DFT results

With PET-OMat-S (machine-learned potential), we obtain for Sn3S2Se2Te2 (P-3m1) (P3m1 order with 17% unlike pairs) (remark: doubtful: it includes the strain energy of another functional's geometry) a ΔEf of -0.22 eV/atom.

With MACE-MPA-0 (machine-learned potential), we obtain for HfSb₂ (hafnium diantimonide) (Pnma, orthorhombic) a ΔEf of -0.42 eV/atom.